CrSe2 (P63/mmc), +2% biaxial strain in the (0001) plane, other dimensions held; rev-vdW-DF2; lowest optical phonon at the zone centre (negative if imaginary) 18.15 cm⁻¹
GaInSb2 (P3m1), -1% biaxial strain in the (10-10) plane; DFT (PBEsol); lowest optical phonon at the zone centre (negative if imaginary) 26.98 cm⁻¹